Calculated properties

Crystal	Symmetry	Theory	Result
LuAuS2	P63/mmc	r2SCAN+rVV10	volume 24.6 Å³/atom
La7Br12Cl	R-3	r2SCAN+rVV10 shifted to the HSE06 gap	calculated onset above band gap 0.00 eV; onset of direct absorption at 10 per μm 0.36 eV; direct absorption at 589 nm 20 per μm; efficiency of an ideal solar cell 0.5 μm thick by direct absorption 3.5 %
YFe$_{5}$Al$_{7}$	Imm2, No. 44	DFT-r2SCAN	states at the Fermi level 0.39 per eV per atom
TiCu$_{2}$Zn$_{3}$	P4/mmm, No. 123	DFT-r2SCAN	plasma frequency 5.37 eV; rms Fermi velocity 6.76 ×10⁵ m/s; resistivity times mean free path 12.3 ×10⁻¹⁶ Ω m²; lowest plasma frequency 3.61 eV; highest plasma frequency 6.06 eV; resistivity times mean free path along best axis 9.76 ×10⁻¹⁶ Ω m²